Calculated properties

Compound & Symmetry & System & Functional & Remark & Result \\
\hline
RhZn2Ga & P63/mmc & (0001) surface, 11.9 Å film & r2SCAN+D3(BJ) & doubtful & work function 4.23 eV \\
Au$_{3}$In$_{4}$Bi$_{3}$ & No. 156 & zinc-on-gold substitution (ZnAu) (next to 3 Au and 4 In), 1 of 9 replaced & DFT-PBEsol & - & substitution energy 0.16 eV \\
Bi$_{3}$SbGe$_{2}$O$_{10}$ & No. 1 & - & MACE-MPA-0+D3(BJ) (machine-learned potential) & - & formation energy -1.67 eV per atom \\
alpha-MoO$_{3}$ & No. 62 & palladium-on-molybdenum substitution (PdMo), 25% Pd substitution & optB86b-vdW & - & computed gap between filled and empty levels 0.000 eV \\
wurtzite MgSe & P63mc & S substituting for Se, 1 in 18 & DFT-r2SCAN & - & lattice constant a 4.205 Å; lattice constant c 6.784 Å; mean distance from the doped site to its 4 nearest neighbours 2.474 Å; change in volume per atom -0.821 % \\
Ga$_{6}$P$_{4}$AsSb & No. 6 & neutral antisite antimony on the gallium sublattice (SbGa) (site 4 of 6), 24-atom supercell & RS-DDH & - & computed widest gap near the Fermi level 0.332 eV; computed gap between filled and empty levels 0.332 eV \\
La$_{3}$PtCu(010) surface & No. 12 & 8.1 Å thick film & DFT-HSE06 & - & work function 2.85 eV \\
ordered Sc$_{0.25}$In$_{0.25}$Ga$_{0.5}$N(010) surface & No. 12 & 6.3 Å thick film & DFT (LDA) & - & electron affinity 4.40 eV \\